First-principles data

The (311) surface of Sm2SCl4 in C2/c (ending in half a plane of Cl over half a plane of Cl and SCl, from the bulk band edges) was studied in HSE06 (remark: 4f levels left out), where its electron affinity equals 3.12 eV. Interstitial O (O_i) diffusion in germanium (Ge) (charge state 0) was studied in r²SCAN (remark: At the highest saddle the closed shell isn't the lowest electronic state), where its 3D migration barrier equals 2.07 eV. Within r2SCAN with HSE06 band edges, the Tm_Ca defect in Ca3Al2As4 in C2/c, no. 15 (lattice site 4e (0, 0.1, 0.25), growth environment where the defect forms most readily) is found to have a charge-state +1 formation energy (E_F at the VB maximum) of -0.17 eV, a charge-state 0 formation energy (E_F at the VB maximum) of 1.42 eV and a charge-state -1 formation energy (E_F at the VB maximum) of 3.36 eV. Within r²SCAN, Sc2Pd2In(201) in P4/mbm, no. 127 (Pd-terminated, with Sc beneath) is found to have a mean of the two principal surface stresses (tension positive) of 1.1 N/m. Ba migration by the interstitial mechanism in Ba3GeO in Pnma (charge: 2, path: the easiest that leads in all three directions) was studied in r2SCAN+rVV10 on a learned potential's paths, where its migration barrier E_m for 3D percolation equals 0.10 eV. Within r2SCAN with HSE06 band edges, Al on Si's site in Ag10Si3S11 in P-1 (site 2i at 0.19 0.18 0.06, in the growth that favours it most) is found to have a charge-state 0 formation energy (E_F at the VB maximum) of 1.01 eV and a charge-state -1 formation energy (E_F at the VB maximum) of 1.17 eV. Within HSE06, Al4Cr2O9(0001) in P-3c1, no. 165 (Al-terminated, with 3 O beneath, from the bulk band edges) is found to have an E_vac − E_VBM of 6.91 eV. Within r²SCAN, Sr2YRh4Sn3(100) in P-4m2, no. 115 (SrYRh2Sn-terminated, with SrRh2Sn2 beneath and, on the other side, SrRh2Sn2-terminated, with SrYRh2Sn beneath) is found to have an avg. surface energy γ_s of 1.08 J m-2 and a tensile surface stress averaged over both faces and all in-plane directions of 1.2 N/m.